| crystal | symmetry | system | method | electron band mass [m_e] |
|---|---|---|---|---|
| SiGe5N8 | Pm | -3% (010) biaxial strain | PBE+D3(BJ) | 0.33 |